Simulation summary

## ZnO, Ti substitutional on Zn, charge state +2, free-carrier scattering neglected, defect concentration 1 × 10²⁰ cm⁻³
PBEsol (partly with r²SCAN force constants) + T-matrix and Boltzmann transport results
remark: the same calculation in r2SCAN missed its lab check on dopants that give free carriers
avg. phonon-defect scattering rate (ΔM only, f = 1.5 THz): 0.070 ns⁻¹
avg. phonon-defect scattering rate (ΔM only, f = 2 THz): 0.24 ns⁻¹
avg. phonon-defect scattering rate (ΔM only, f = 3 THz): 3.1 ns⁻¹
avg. phonon-defect scattering rate (ΔM only, f = 4 THz): 6.8 ns⁻¹

## 3C-SiC, Hf substitutional on C, charge state +2, off-site Hf (interstitial–vacancy-like), free-carrier scattering neglected, defect concentration 1×10²⁰ cm⁻³
HSE06 (partly with r²SCAN force constants) + T-matrix and Boltzmann transport results
remark: the same calculation in r2SCAN missed its lab check on dopants that give free carriers; from a small supercell, whose images affect the defect strongly
avg. phonon-defect scattering rate (ΔM only, f = 2 THz): 3.6 ns⁻¹
avg. phonon-defect scattering rate (ΔM only, f = 3 THz): 44 ns⁻¹
avg. phonon-defect scattering rate (ΔM only, f = 4 THz): 630 ns⁻¹
avg. phonon-defect scattering rate (ΔM only, f = 6 THz): 150 ns⁻¹
avg. phonon-defect scattering rate (ΔM only, f = 8 THz): 68 ns⁻¹
avg. phonon-defect scattering rate (ΔM only, f = 12 THz): 78 ns⁻¹

## rutile SnO2 (P4_2/mnm, #136), Nb substitutional on Sn, charge state +1, free-carrier scattering neglected, defect concentration 1 × 10²⁰ cm⁻³
PBEsol (partly with r²SCAN force constants) + T-matrix and Boltzmann transport results
remark: the same calculation in r2SCAN missed its lab check on dopants that give free carriers; the change in the bonds probably reaches beyond the atoms calculated
avg. phonon-defect scattering rate (ΔM only, f = 1.5 THz): 0.047 ns⁻¹
avg. phonon-defect scattering rate (ΔM only, f = 2 THz): 0.18 ns⁻¹
avg. phonon-defect scattering rate (ΔM only, f = 3 THz): 2.0 ns⁻¹
avg. phonon-defect scattering rate (ΔM only, f = 4 THz): 6.0 ns⁻¹
avg. phonon-defect scattering rate (ΔM only, f = 6 THz): 5.2 ns⁻¹
avg. phonon-defect scattering rate (ΔM only, f = 8 THz): 7.9 ns⁻¹

## beta-Ga2O3 (C2/m, #12), Cl substitutional on O, +1 charged defects at 1 × 10²⁶ m⁻³, on the 3-coordinated O site linking two Ga-centered octahedra, ignoring scattering by free electrons and holes
HSE06 (partly with r²SCAN force constants) + T-matrix and Boltzmann transport results
remark: the same calculation in r2SCAN missed its lab check on dopants that give free carriers
avg. phonon-defect scattering rate (ΔM only, f = 1.5 THz): 0.031 ns⁻¹
avg. phonon-defect scattering rate (ΔM only, f = 2 THz): 0.11 ns⁻¹
avg. phonon-defect scattering rate (ΔM only, f = 3 THz): 0.49 ns⁻¹
avg. phonon-defect scattering rate (ΔM only, f = 4 THz): 3.9 ns⁻¹
avg. phonon-defect scattering rate (ΔM only, f = 6 THz): 17 ns⁻¹

## zinc-blende InP (F-43m), As on P's site, neutral, 1e20 defects/cm³
r²SCAN + T-matrix and Boltzmann transport results
remark: this method missed its lab check
avg. phonon-defect scattering rate (ΔM only, f = 0.5 THz): 0.0076 ns⁻¹
avg. phonon-defect scattering rate (ΔM only, f = 1 THz): 0.17 ns⁻¹
avg. phonon-defect scattering rate (ΔM only, f = 1.5 THz): 2.1 ns⁻¹
avg. phonon-defect scattering rate (ΔM only, f = 2 THz): 6.0 ns⁻¹
avg. phonon-defect scattering rate (ΔM only, f = 3 THz): 2.7 ns⁻¹

## alpha-Al2O3 (R-3c), P on O's site, charge +5, P relaxed off the site, like an interstitial beside a vacancy, no free-carrier scattering, 1e20 defects/cm³
r²SCAN + T-matrix and Boltzmann transport results
remark: this method missed its lab check on dopants that give free carriers
avg. phonon-defect scattering rate (ΔM only, f = 2 THz): 0.022 ns⁻¹
avg. phonon-defect scattering rate (ΔM only, f = 3 THz): 0.12 ns⁻¹
avg. phonon-defect scattering rate (ΔM only, f = 4 THz): 0.41 ns⁻¹
avg. phonon-defect scattering rate (ΔM only, f = 6 THz): 3.1 ns⁻¹
avg. phonon-defect scattering rate (ΔM only, f = 8 THz): 11 ns⁻¹
avg. phonon-defect scattering rate (ΔM only, f = 12 THz): 26 ns⁻¹

## MgO, Sb substitutional on Mg, charge state +3, free-carrier scattering neglected, defect concentration 1 × 10²⁰ cm⁻³
r²SCAN + T-matrix and Boltzmann transport results
remark: this method missed its lab check on dopants that give free carriers
avg. phonon-defect scattering rate (ΔM only, f = 2 THz): 2.4 ns⁻¹
avg. phonon-defect scattering rate (ΔM only, f = 3 THz): 32 ns⁻¹
avg. phonon-defect scattering rate (ΔM only, f = 4 THz): 400 ns⁻¹
avg. phonon-defect scattering rate (ΔM only, f = 6 THz): 68 ns⁻¹
avg. phonon-defect scattering rate (ΔM only, f = 8 THz): 29 ns⁻¹
avg. phonon-defect scattering rate (ΔM only, f = 12 THz): 21 ns⁻¹

## ZnInGaO4 (R3m), V on Zn's site, ordered model, charge +3, no free-carrier scattering, 1e20 defects/cm³
r²SCAN + T-matrix and Boltzmann transport results
remark: this method missed its lab check on dopants that give free carriers; the real, disordered material conducts heat much less well
avg. phonon-defect scattering rate (ΔM only, f = 0.5 THz): 0.00025 ns⁻¹
avg. phonon-defect scattering rate (ΔM only, f = 1 THz): 0.0042 ns⁻¹
avg. phonon-defect scattering rate (ΔM only, f = 1.5 THz): 0.023 ns⁻¹
avg. phonon-defect scattering rate (ΔM only, f = 2 THz): 0.096 ns⁻¹
avg. phonon-defect scattering rate (ΔM only, f = 3 THz): 1.4 ns⁻¹
avg. phonon-defect scattering rate (ΔM only, f = 4 THz): 4.4 ns⁻¹

## cubic diamond (C), As substitutional, charge state +1, free-carrier scattering neglected, defect concentration 1 × 10²⁰ cm⁻³
HSE06 (partly with r²SCAN force constants) + T-matrix and Boltzmann transport results
remark: the same calculation in r2SCAN missed its lab check on dopants that give free carriers; from a small supercell, whose images affect the defect strongly
avg. phonon-defect scattering rate (ΔM only, f = 4 THz): 1.5 ns⁻¹
avg. phonon-defect scattering rate (ΔM only, f = 6 THz): 14 ns⁻¹
avg. phonon-defect scattering rate (ΔM only, f = 8 THz): 130 ns⁻¹
avg. phonon-defect scattering rate (ΔM only, f = 12 THz): 240 ns⁻¹
avg. phonon-defect scattering rate (ΔM only, f = 16 THz): 76 ns⁻¹
avg. phonon-defect scattering rate (ΔM only, f = 24 THz): 75 ns⁻¹

## zinc-blende AlP (F-43m, #216), Sb substitutional on P, neutral point defects, number density 1·10²⁰ cm⁻³
r²SCAN + T-matrix and Boltzmann transport results
remark: this method missed its lab check
avg. phonon-defect scattering rate (ΔM only, f = 1 THz): 0.45 ns⁻¹
avg. phonon-defect scattering rate (ΔM only, f = 1.5 THz): 3.3 ns⁻¹
avg. phonon-defect scattering rate (ΔM only, f = 2 THz): 19 ns⁻¹
avg. phonon-defect scattering rate (ΔM only, f = 3 THz): 220 ns⁻¹
avg. phonon-defect scattering rate (ΔM only, f = 4 THz): 76 ns⁻¹
avg. phonon-defect scattering rate (ΔM only, f = 6 THz): 52 ns⁻¹

## wurtzite AlN (P63mc), Ti on Al's site, charge +1, no free-carrier scattering, 1e20 defects/cm³
HSE06 (partly with r²SCAN force constants) + T-matrix and Boltzmann transport results
remark: the same calculation in r2SCAN missed its lab check on dopants that give free carriers
avg. phonon-defect scattering rate (ΔM only, f = 2 THz): 0.075 ns⁻¹
avg. phonon-defect scattering rate (ΔM only, f = 3 THz): 0.44 ns⁻¹
avg. phonon-defect scattering rate (ΔM only, f = 4 THz): 1.7 ns⁻¹
avg. phonon-defect scattering rate (ΔM only, f = 6 THz): 22 ns⁻¹
avg. phonon-defect scattering rate (ΔM only, f = 8 THz): 41 ns⁻¹
avg. phonon-defect scattering rate (ΔM only, f = 12 THz): 32 ns⁻¹

## zinc-blende GaAs (F-43m), Mo on Ga's site, charge +1, 2 unpaired electrons, no free-carrier scattering, 1e20 defects/cm³
PBEsol (partly with r²SCAN force constants) + T-matrix and Boltzmann transport results
remark: the same calculation in r2SCAN missed its lab check on dopants that give free carriers; leaves out scattering by the defect's spin or reorientation; from a small supercell, whose images affect the defect strongly
avg. phonon-defect scattering rate (ΔM only, f = 0.5 THz): 0.0020 ns⁻¹
avg. phonon-defect scattering rate (ΔM only, f = 1 THz): 0.045 ns⁻¹
avg. phonon-defect scattering rate (ΔM only, f = 1.5 THz): 0.56 ns⁻¹
avg. phonon-defect scattering rate (ΔM only, f = 2 THz): 4.7 ns⁻¹
avg. phonon-defect scattering rate (ΔM only, f = 3 THz): 4.1 ns⁻¹
avg. phonon-defect scattering rate (ΔM only, f = 4 THz): 1.0 ns⁻¹

## GaN, In substitutional on Ga, neutral point defects, number density 1·10²⁰ cm⁻³
r²SCAN + T-matrix and Boltzmann transport results
remark: this method missed its lab check
avg. phonon-defect scattering rate (ΔM only, f = 1 THz): 0.020 ns⁻¹
avg. phonon-defect scattering rate (ΔM only, f = 1.5 THz): 0.11 ns⁻¹
avg. phonon-defect scattering rate (ΔM only, f = 2 THz): 0.42 ns⁻¹
avg. phonon-defect scattering rate (ΔM only, f = 3 THz): 3.8 ns⁻¹
avg. phonon-defect scattering rate (ΔM only, f = 4 THz): 32 ns⁻¹
avg. phonon-defect scattering rate (ΔM only, f = 6 THz): 19 ns⁻¹

## GaSb, Zn substitutional on Ga, charge state -1, free-carrier scattering neglected, defect concentration 1 × 10²⁰ cm⁻³
PBEsol (partly with r²SCAN force constants) + T-matrix and Boltzmann transport results
remark: the same calculation in r2SCAN missed its lab check on dopants that give free carriers; the host's gap nearly or wholly closes in this functional
avg. phonon-defect scattering rate (ΔM only, f = 0.5 THz): 9.1e-05 ns⁻¹
avg. phonon-defect scattering rate (ΔM only, f = 1 THz): 0.0025 ns⁻¹
avg. phonon-defect scattering rate (ΔM only, f = 1.5 THz): 0.056 ns⁻¹
avg. phonon-defect scattering rate (ΔM only, f = 2 THz): 0.073 ns⁻¹
avg. phonon-defect scattering rate (ΔM only, f = 3 THz): 0.011 ns⁻¹

## m-HfO2, P substitutional on Hf, 1E20 defects/cm3 of charge -1, P relaxes away from the ideal site, phonon scattering by carriers not included
r²SCAN + T-matrix and Boltzmann transport results
remark: this method missed its lab check on dopants that give free carriers; the host's anharmonic force constants fit less well than usual
avg. phonon-defect scattering rate (ΔM only, f = 1.5 THz): 0.70 ns⁻¹
avg. phonon-defect scattering rate (ΔM only, f = 2 THz): 2.1 ns⁻¹
avg. phonon-defect scattering rate (ΔM only, f = 3 THz): 12 ns⁻¹
avg. phonon-defect scattering rate (ΔM only, f = 4 THz): 37 ns⁻¹
avg. phonon-defect scattering rate (ΔM only, f = 6 THz): 51 ns⁻¹
avg. phonon-defect scattering rate (ΔM only, f = 8 THz): 20 ns⁻¹

## InN, Mg substitutional on In, charge state -1, free-carrier scattering neglected, defect concentration 1 × 10²⁰ cm⁻³
r²SCAN + T-matrix and Boltzmann transport results
remark: this method missed its lab check on dopants that give free carriers
avg. phonon-defect scattering rate (ΔM only, f = 0.5 THz): 0.012 ns⁻¹
avg. phonon-defect scattering rate (ΔM only, f = 1 THz): 0.18 ns⁻¹
avg. phonon-defect scattering rate (ΔM only, f = 1.5 THz): 0.85 ns⁻¹
avg. phonon-defect scattering rate (ΔM only, f = 2 THz): 2.5 ns⁻¹
avg. phonon-defect scattering rate (ΔM only, f = 3 THz): 20 ns⁻¹
avg. phonon-defect scattering rate (ΔM only, f = 4 THz): 49 ns⁻¹

## zinc-blende GeSi, In substitutional on Ge, modeled as ordered, q = -1 defects at 1E20/cm³, no phonon scattering by electrons or holes
r²SCAN + T-matrix and Boltzmann transport results
remark: this method missed its lab check on dopants that give free carriers; the real, disordered material conducts heat much less well
avg. phonon-defect scattering rate (ΔM only, f = 0.5 THz): 0.0033 ns⁻¹
avg. phonon-defect scattering rate (ΔM only, f = 1 THz): 0.062 ns⁻¹
avg. phonon-defect scattering rate (ΔM only, f = 1.5 THz): 0.42 ns⁻¹
avg. phonon-defect scattering rate (ΔM only, f = 2 THz): 2.5 ns⁻¹
avg. phonon-defect scattering rate (ΔM only, f = 3 THz): 28 ns⁻¹
avg. phonon-defect scattering rate (ΔM only, f = 4 THz): 16 ns⁻¹

## Si, Te substitutional, charge state +2, free-carrier scattering neglected, defect concentration 1 × 10²⁰ cm⁻³
HSE06 (partly with r²SCAN force constants) + T-matrix and Boltzmann transport results
remark: the same calculation in r2SCAN missed its lab check on dopants that give free carriers
avg. phonon-defect scattering rate (ΔM only, f = 1 THz): 0.39 ns⁻¹
avg. phonon-defect scattering rate (ΔM only, f = 1.5 THz): 2.8 ns⁻¹
avg. phonon-defect scattering rate (ΔM only, f = 2 THz): 16 ns⁻¹
avg. phonon-defect scattering rate (ΔM only, f = 3 THz): 330 ns⁻¹
avg. phonon-defect scattering rate (ΔM only, f = 4 THz): 87 ns⁻¹
avg. phonon-defect scattering rate (ΔM only, f = 6 THz): 63 ns⁻¹

## GaP, Hf substitutional on Ga, charge state +1, free-carrier scattering neglected, defect concentration 1 × 10²⁰ cm⁻³
HSE06 (partly with r²SCAN force constants) + T-matrix and Boltzmann transport results
remark: the same calculation in r2SCAN missed its lab check on dopants that give free carriers; from a small supercell, whose images affect the defect strongly
avg. phonon-defect scattering rate (ΔM only, f = 0.5 THz): 0.023 ns⁻¹
avg. phonon-defect scattering rate (ΔM only, f = 1 THz): 0.51 ns⁻¹
avg. phonon-defect scattering rate (ΔM only, f = 1.5 THz): 5.3 ns⁻¹
avg. phonon-defect scattering rate (ΔM only, f = 2 THz): 72 ns⁻¹
avg. phonon-defect scattering rate (ΔM only, f = 3 THz): 42 ns⁻¹

## zinc-blende AlAs (F-43m), Ta on Al's site, neutral, 2 unpaired electrons, 1e20 defects/cm³
r²SCAN + T-matrix and Boltzmann transport results
remark: this method missed its lab check; leaves out scattering by the defect's spin or reorientation
avg. phonon-defect scattering rate (ΔM only, f = 0.5 THz): 0.073 ns⁻¹
avg. phonon-defect scattering rate (ΔM only, f = 1 THz): 1.8 ns⁻¹
avg. phonon-defect scattering rate (ΔM only, f = 1.5 THz): 26 ns⁻¹
avg. phonon-defect scattering rate (ΔM only, f = 2 THz): 200 ns⁻¹
avg. phonon-defect scattering rate (ΔM only, f = 3 THz): 47 ns⁻¹
avg. phonon-defect scattering rate (ΔM only, f = 4 THz): 42 ns⁻¹